compound; symmetry; functional; remark; mixing energy relative to In6N3PAs2 and Ga6N3PAs2 in the P31m structure [meV/atom]
GaIn5N3PAs2; Cm; MS-B86bl; doubtful: it includes the strain energy of another functional's geometry; -39.87
Ga5InN3PAs2; Cm; HSE06; doubtful: it includes the strain energy of another functional's geometry; 72.60